DFT results

harmonic transition-state theory on optB88-vdW//rev-vdW-DF2 gives the surface reaction CHCHCH* → CHCHC* + H* on the Ni-terminated δ-Ni2Si(100) surface (axes b < a < c) (remark: the same calculation in rev-vdW-DF2 missed its lab check on barriers) a log10 kf(200 °C) in s⁻¹ of 6.3, a log10 kf(300 °C) in s⁻¹ of 7.5, a log10 kf(400 °C) in s⁻¹ of 8.4 and a log10 of the reverse rate constant in s⁻¹ at 300 °C, per site at unit coverages of 9.3.

harmonic transition-state theory on RPBE//rev-vdW-DF2 predicts that the reaction RuCl(CO)* → RuCl* + CO* on Ru(0001) has a log10 kf(200 °C) in s⁻¹ of 7.5, a log10 kf(300 °C) in s⁻¹ of 8.5, a log10 kf(400 °C) in s⁻¹ of 9.2 and a log10 of the reverse rate constant in s⁻¹ at 300 °C, per site at unit coverages of 5.7.

harmonic transition-state theory on optB88-vdW//rev-vdW-DF2 gives the elementary step SiH3CH2CHCH2* → SiH2CH2CHCH2* + H* on the Si-terminated (011) surface of MnP-type RhSi (axes b < a < c) (remark: the same calculation in rev-vdW-DF2 missed its lab check on barriers; it probably has a faster way to split; the saddle is mainly another motion than the bond's breaking) a log10 kf(200 °C) in s⁻¹ of 10.2, a log10 kf(300 °C) in s⁻¹ of 10.6, a log10 kf(400 °C) in s⁻¹ of 10.9, a log10 of the reverse rate constant in s⁻¹ at 300 °C, per site at unit coverages of 3.3 and a log10 γ at 300 °C, γ = reaction probability per gas-surface collision of 0.0.

harmonic transition-state theory on rev-vdW-DF2 predicts that the reaction CH3CH* → CH3C* + H* on Si-terminated NiSi2(111) (remark: this method missed its lab check on barriers) has a log10 kf(200 °C) in s⁻¹ of -1.9, a log10 kf(300 °C) in s⁻¹ of 0.7, a log10 kf(400 °C) in s⁻¹ of 2.6 and a log10 of the reverse rate constant in s⁻¹ at 300 °C, per site at unit coverages of 4.8.

harmonic transition-state theory on optB88-vdW//rev-vdW-DF2 predicts that the reaction Al(C2H5)2(EtCp)* → Al(C2H5)(EtCp)* + C2H5* on Al-terminated RuAl(100) (remark: the same calculation in rev-vdW-DF2 missed its lab check on barriers) has a log10 kf(200 °C) in s⁻¹ of 6.1, a log10 kf(300 °C) in s⁻¹ of 7.4, a log10 kf(400 °C) in s⁻¹ of 8.4, a log10 of the reverse rate constant in s⁻¹ at 300 °C, per site at unit coverages of 7.2 and a log10 γ at 300 °C, γ = reaction probability per gas-surface collision of 0.0.

harmonic transition-state theory on rev-vdW-DF2 gives the loss of one F atom from adsorbed AlH2F to the Mo(110) surface, leaving AlH2* and F* (remark: this method missed its lab check on barriers) a log10 kf(200 °C) in s⁻¹ of 1.7, a log10 kf(300 °C) in s⁻¹ of 3.6, a log10 kf(400 °C) in s⁻¹ of 5.0, a log10 of the reverse rate constant in s⁻¹ at 300 °C, per site at unit coverages of 10.2 and a log10 γ at 300 °C, γ = reaction probability per gas-surface collision of 0.0.

harmonic transition-state theory on rev-vdW-DF2 gives the loss of N(CH3)2 from Ti(N(CH3)2)Cl2* to form TiCl2* + N(CH3)2* on γ-TiAl(110) (Al-terminated) (remark: this method missed its lab check on barriers) a log10 kf(200 °C) in s⁻¹ of 3.1, a log10 kf(300 °C) in s⁻¹ of 4.8, a log10 kf(400 °C) in s⁻¹ of 6.0 and a log10 of the reverse rate constant in s⁻¹ at 300 °C, per site at unit coverages of 7.5.

harmonic transition-state theory on rev-vdW-DF2 gives the reaction WO(Cp)* → W(Cp)* + O* on W(110) (remark: this method missed its lab check on barriers; the barrier may be too low, as DFT didn't follow the whole path) a log10 kf(200 °C) in s⁻¹ of 3.9, a log10 kf(300 °C) in s⁻¹ of 5.6, a log10 kf(400 °C) in s⁻¹ of 6.7 and a log10 of the reverse rate constant in s⁻¹ at 300 °C, per site at unit coverages of 4.1.

harmonic transition-state theory on RPBE//rev-vdW-DF2 predicts that the reaction H2O* + O* → 2 OH* on Si-terminated C49-TiSi2(021) (axes a < c < b) has a log10(kf/s⁻¹) at 200 °C, per site at unit coverages of 10.8, a log10(kf/s⁻¹) at 300 °C, per site at unit coverages of 10.9, a log10(kf/s⁻¹) at 400 °C, per site at unit coverages of 11.0 and a log10 of the reverse rate constant in s⁻¹ at 300 °C, per site at unit coverages of 3.9.

harmonic transition-state theory on r2SCAN+rVV10//rev-vdW-DF2 gives the surface step Al(Me-amd)(CH3)2(ads) → Al(Me-amd)(CH3)(ads) + CH3(ads) on the Al/Ir termination of IrAl(110) (Me-amd: N,N'-dimethylacetamidinate) (remark: the same calculation in rev-vdW-DF2 missed its lab check on barriers; the barrier may be too low, as DFT didn't follow the whole path) a log10 kf(200 °C) in s⁻¹ of 9.8, a log10 kf(300 °C) in s⁻¹ of 10.3, a log10 kf(400 °C) in s⁻¹ of 10.6, a log10 of the reverse rate constant in s⁻¹ at 300 °C, per site at unit coverages of 4.6 and a log10 γ at 300 °C, γ = reaction probability per gas-surface collision of 0.0.

harmonic transition-state theory on RPBE//rev-vdW-DF2 gives the reaction RhO(cod)* → Rh(cod)* + O* on Rh(211) (cod: 1,5-cyclooctadiene) a log10 kf(200 °C) in s⁻¹ of 11.0, a log10 kf(300 °C) in s⁻¹ of 11.3, a log10 kf(400 °C) in s⁻¹ of 11.6 and a log10 of the reverse rate constant in s⁻¹ at 300 °C, per site at unit coverages of 5.5.

harmonic transition-state theory on r2SCAN+rVV10//rev-vdW-DF2 gives the surface reaction HF(ads) → F(ads) + H(ads) on Si-terminated CoSi2(111) (remark: the same calculation in rev-vdW-DF2 missed its lab check on barriers) a log10 kf(200 °C) in s⁻¹ of 10.0, a log10 kf(300 °C) in s⁻¹ of 10.3, a log10 kf(400 °C) in s⁻¹ of 10.5, a log10 of the reverse rate constant in s⁻¹ at 300 °C, per site at unit coverages of -1.7 and a log10 γ at 300 °C, γ = reaction probability per gas-surface collision of -1.7.

harmonic transition-state theory on r2SCAN+rVV10//rev-vdW-DF2 gives the dissociation step SiH3SiH2SiH2(a) → SiH2SiH2(a) + SiH3(a) on the Si-terminated (10-11) slab of hexagonal MoSi2 (remark: the same calculation in rev-vdW-DF2 missed its lab check on barriers; a bond is so stretched that an adsorbate may be little more than its pieces; only an estimate, as no saddle converged; further bonds break past the saddle) a log10 kf(200 °C) in s⁻¹ of 3.4, a log10 kf(300 °C) in s⁻¹ of 5.1 and a log10 kf(400 °C) in s⁻¹ of 6.2.

harmonic transition-state theory on rev-vdW-DF2 predicts that the reaction CH3CCH2* → CH2CCH2* + H* on Al/Rh-terminated RhAl(110) (remark: this method missed its lab check on barriers) has a log10 kf(200 °C) in s⁻¹ of 9.1, a log10 kf(300 °C) in s⁻¹ of 9.8, a log10 kf(400 °C) in s⁻¹ of 10.2 and a log10 of the reverse rate constant in s⁻¹ at 300 °C, per site at unit coverages of 8.0.

harmonic transition-state theory on RPBE//rev-vdW-DF2 predicts that the reaction Pt(CH2CHCH2)2* → Pt(CH2CHCH2)* + CH2CHCH2* on Si-terminated PtSi(011) (axes b < a < c) has a log10 kf(200 °C) in s⁻¹ of 9.1, a log10 kf(300 °C) in s⁻¹ of 9.9, a log10 kf(400 °C) in s⁻¹ of 10.4, a log10 of the reverse rate constant in s⁻¹ at 300 °C, per site at unit coverages of 9.7 and a log10 γ at 300 °C, γ = reaction probability per gas-surface collision of 0.0.

harmonic transition-state theory on r2SCAN+rVV10//rev-vdW-DF2 predicts that the reaction Cu(acac)2* → Cu(acac)* + acac* on Al-terminated θ-CuAl2(001) precovered with 3.8 CH3 per nm² (1.83 nm² cell, acac: acetylacetonate) (remark: the same calculation in rev-vdW-DF2 missed its lab check on clean surfaces' barriers; the surface itself rearranges; it may split as it lands; the barrier may be far too high, as the path may not begin at the reactant's lowest pose; the layer rearranges into a higher form than its reference, and a lower one may exist; the search may have missed a lower arrangement of the layer; an earlier saddle may be higher; may be too fast, as any rise to the separated fragments isn't counted) has a log10 kf(200 °C) in s⁻¹ of 5.9, a log10 kf(300 °C) in s⁻¹ of 7.1 and a log10 kf(400 °C) in s⁻¹ of 8.0.

harmonic transition-state theory on optB88-vdW//rev-vdW-DF2 gives H loss from cyclo[CH2CH2CH2CH2CH]* to the surface, giving cyclo[CH2CH2CH2CHCH]* + H*, on Ir(111) (remark: the same calculation in rev-vdW-DF2 missed its lab check on barriers) a log10 kf(200 °C) in s⁻¹ of 9.4, a log10 kf(300 °C) in s⁻¹ of 10.0, a log10 kf(400 °C) in s⁻¹ of 10.5 and a log10 of the reverse rate constant in s⁻¹ at 300 °C, per site at unit coverages of 6.2.

harmonic transition-state theory on optB88-vdW//rev-vdW-DF2 predicts that the reaction cyclo[CH2CHCHCHCHCH]* → C6H6* + H* on Al-terminated Al3Ti(110) (remark: the same calculation in rev-vdW-DF2 missed its lab check on barriers) has a log10 kf(200 °C) in s⁻¹ of 7.0, a log10 kf(300 °C) in s⁻¹ of 8.2, a log10 kf(400 °C) in s⁻¹ of 9.1 and a log10 of the reverse rate constant in s⁻¹ at 300 °C, per site at unit coverages of 3.1.

harmonic transition-state theory on r2SCAN+rVV10//rev-vdW-DF2 gives the dissociation of NH2NH* into NHNH* and H* on N-terminated ε-TaN(10-11) (remark: the same calculation in rev-vdW-DF2 missed its lab check on barriers) a log10 kf(200 °C) in s⁻¹ of 8.8, a log10 kf(300 °C) in s⁻¹ of 9.5, a log10 kf(400 °C) in s⁻¹ of 10.1 and a log10 of the reverse rate constant in s⁻¹ at 300 °C, per site at unit coverages of -6.5.

harmonic transition-state theory on RPBE//rev-vdW-DF2 predicts that the reaction Ti(NH3)(Cp)* → Ti(Cp)* + NH3* on N/Ti-terminated TiN(100) (remark: the saddle has no imaginary mode on a rigid slab) has a log10 kf(200 °C) in s⁻¹ of 10.1, a log10 kf(300 °C) in s⁻¹ of 10.6, a log10 kf(400 °C) in s⁻¹ of 10.9 and a log10 of the reverse rate constant in s⁻¹ at 300 °C, per site at unit coverages of 8.0.

harmonic transition-state theory on rev-vdW-DF2 gives the surface reaction Mo(NH2)Cl4(ads) → Mo(HCl)(NH)Cl3(ads) on Mo/N-terminated β-Mo2N(001) (remark: this method missed its lab check on barriers) a log10 kf(200 °C) in s⁻¹ of -1.9, a log10 kf(300 °C) in s⁻¹ of 0.8, a log10 kf(400 °C) in s⁻¹ of 2.7 and a log10(k_rev/s⁻¹) at 300 °C of 10.0.

harmonic transition-state theory on optB88-vdW//rev-vdW-DF2 predicts that the reaction CH2CC* → CH2* + C2* on Cu(111) (remark: the same calculation in rev-vdW-DF2 missed its lab check on barriers) has a log10 kf(200 °C) in s⁻¹ of -8.4, a log10 kf(300 °C) in s⁻¹ of -4.7, a log10 kf(400 °C) in s⁻¹ of -2.1 and a log10 of the reverse rate constant in s⁻¹ at 300 °C, per site at unit coverages of 7.0.

harmonic transition-state theory on r2SCAN+rVV10//rev-vdW-DF2 predicts that Ni(tmeda)Cl2* + AlI2* → Ni(tmeda)Cl* + AlClI2* on the Al/Ni-terminated NiAl(110) surface (tmeda: tetramethylethylenediamine) (remark: the same calculation in rev-vdW-DF2 missed its lab check on barriers; further bonds break past the saddle) has a log10(kf/s⁻¹) at 200 °C, per site at unit coverages of 11.9, a log10(kf/s⁻¹) at 300 °C, per site at unit coverages of 12.1 and a log10(kf/s⁻¹) at 400 °C, per site at unit coverages of 12.2.

harmonic transition-state theory on r2SCAN+rVV10//rev-vdW-DF2 predicts that the reaction Mo((CH3)3CN)(N(CH3)2)* → Mo((CH3)3CN)* + N(CH3)2* on Si-terminated Mo5Si3(110) (remark: the same calculation in rev-vdW-DF2 missed its lab check on barriers; a ligand is bound by another atom than usual; the barrier may be too low, as DFT didn't follow the whole path) has a log10 kf(200 °C) in s⁻¹ of 3.5, a log10 kf(300 °C) in s⁻¹ of 5.3 and a log10 kf(400 °C) in s⁻¹ of 6.6.

harmonic transition-state theory on optB88-vdW//rev-vdW-DF2 gives the reaction (EtCp)* → cyclo[C(CHCH3)CHCHCHCH]* + H* on Co(0001) (remark: the same calculation in rev-vdW-DF2 missed its lab check on barriers) a log10 kf(200 °C) in s⁻¹ of 8.7, a log10 kf(300 °C) in s⁻¹ of 9.4, a log10 kf(400 °C) in s⁻¹ of 9.9 and a log10 of the reverse rate constant in s⁻¹ at 300 °C, per site at unit coverages of 7.5.

harmonic transition-state theory on rev-vdW-DF2 gives the reaction Al(CH3)2Cl* → Al(CH3)2* + Cl* on Al/Sc-terminated Al3Sc(111) (remark: this method missed its lab check on barriers; no saddle, as the path falls straight to the products) a log10 kf(200 °C) in s⁻¹ of 11.2, a log10 kf(300 °C) in s⁻¹ of 11.4, a log10 kf(400 °C) in s⁻¹ of 11.5, a log10 of the reverse rate constant in s⁻¹ at 300 °C, per site at unit coverages of 10.0 and a log10 γ at 300 °C, γ = reaction probability per gas-surface collision of 0.0.

harmonic transition-state theory on optB88-vdW//rev-vdW-DF2 predicts that splitting of SiI2CH2CHCH2* into CH2CHCH2* + SiI2* on the mixed cobalt/silicon-terminated CoSi(100) surface (remark: the same calculation in rev-vdW-DF2 missed its lab check on barriers; a pose with a barely broken bond is lower; close to its periodic image, so may depend on the cell's size) has a log10 kf(200 °C) in s⁻¹ of 4.6, a log10 kf(300 °C) in s⁻¹ of 6.1 and a log10 kf(400 °C) in s⁻¹ of 7.1.

harmonic transition-state theory on rev-vdW-DF2 predicts that SiH2Cl2* → SiHCl2* + H* on Ni/Si-terminated NiSi(111) (remark: this method missed its lab check on barriers) has a log10 kf(200 °C) in s⁻¹ of 9.8, a log10 kf(300 °C) in s⁻¹ of 10.1, a log10 kf(400 °C) in s⁻¹ of 10.3, a log10 of the reverse rate constant in s⁻¹ at 300 °C, per site at unit coverages of -0.3 and a log10 γ at 300 °C, γ = reaction probability per gas-surface collision of -2.4.

harmonic transition-state theory on RPBE//rev-vdW-DF2 predicts that loss of one I atom from adsorbed SiICH3 to the surface, forming SiCH3* and I*, on Si-terminated NbSi2(10-12) has a log10 kf(200 °C) in s⁻¹ of 12.6, a log10 kf(300 °C) in s⁻¹ of 12.6, a log10 kf(400 °C) in s⁻¹ of 12.6 and a log10 of the reverse rate constant in s⁻¹ at 300 °C, per site at unit coverages of 4.2.